{"compound": "N4Pb2ScZr4", "space_group": "P-3m1", "system": "no spin", "method": "r2SCAN meta-GGA", "formation energy [eV/atom]": -1.49}
{"compound": "K2O3Sn2", "space_group": "Pmmn", "method": "r2SCAN+rVV10", "formation energy [eV/atom]": -1.63}
{"compound": "Ni2Si3", "space_group": "P63/mmc", "method": "r2SCAN meta-GGA", "formation energy [eV/atom]": -0.38}
{"compound": "Al3CaMg5Na3P8", "space_group": "P1", "method": "r2SCAN meta-GGA", "formation energy [eV/atom]": -0.87}
{"compound": "GeS8Sb4", "space_group": "F-43m", "method": "r2SCAN meta-GGA", "formation energy [eV/atom]": -0.28}
{"compound": "KPTe2Y2", "space_group": "P-3m1", "method": "r2SCAN+rVV10", "formation energy [eV/atom]": -1.69}
{"compound": "Cd4NiTi4", "space_group": "I4/mmm", "method": "r2SCAN meta-GGA", "formation energy [eV/atom]": -0.11}
{"compound": "Sc6Ni3Zn2", "space_group": "I4/mmm", "method": "r2SCAN meta-GGA", "formation energy [eV/atom]": -0.39}
{"compound": "RbBa2AgHg2Se2S2F2", "space_group": "C2/m", "method": "r2SCAN meta-GGA", "formation energy [eV/atom]": -1.74}
{"compound": "Li4MgO3", "space_group": "P2/c", "method": "HSE06 hybrid DFT", "formation energy [eV/atom]": -2.08}
{"compound": "Ga3Mg3Ni", "space_group": "C2/m", "method": "r2SCAN meta-GGA", "formation energy [eV/atom]": -0.23}
{"compound": "Mg3TeO6", "space_group": "C2/c", "method": "r2SCAN meta-GGA", "formation energy [eV/atom]": -2.29}